Compound & Symmetry & Case & Functional & Theoretical direct gap E$_g$,dir [eV] & experimental value \\
\hline
elemental silicon(110) surface & - & 17.4 Å film with H-terminated surfaces & r²SCAN & 1.082 & bulk Si (Fd-3m): smallest direct gap 3.48 eV \\
Ga3PAsSb & Imm2 & (100) surface, 8.2 Å film & HSE06@PBE & 1.251 & - \\
hafnium zirconate(100) surface & Pmmn, #59 & film thickness 7.1 Å & PBE0@PBE & 6.221 & - \\
Y2ScNbO7 & Cm & (010) surface, 4.8 Å film & PBE & 3.200 & - \\